According to r2SCAN, the Ru-O pair (Ru on Ni's site and O off-centre on a vacant Ni site) in NiAl (Pm-3m) (CsCl type structure, 108-site supercell, 4.04 Å apart, on lattice sites 2.86 Å apart, sharing no host neighbours, O beside 4 Al and 1 Ni) has a shortest O-Al interatomic distance of 1.98 angstrom and an off-center displacement of O of 1.15 angstrom.